{"formula": "freestanding (001)-oriented ZrO2 thin film 6 cation layers thick, cut from the ferroelectric orthorhombic Pca2_1 phase", "case": "ε_biaxial = -3%, bare slab, polar axis ∥ [001], +/− faces defined by as-cut P", "xc": "r2SCAN+rVV10", "remark": "not checked against measurements; the film left that phase as it relaxed, and what it became depends on the search", "interlayer spacing between cation layers 1 and 2 (numbered from the positively polarized surface) [Å]": 2.671, "interlayer spacing between cation layers 2 and 3 (numbered from the positively polarized surface) [Å]": 2.648, "interlayer spacing between cation layers 3 and 4 (numbered from the positively polarized surface) [Å]": 2.639, "interlayer spacing between cation layers 4 and 5 (numbered from the positively polarized surface) [Å]": 2.647, "interlayer spacing between cation layers 5 and 6 (numbered from the positively polarized surface) [Å]": 2.671}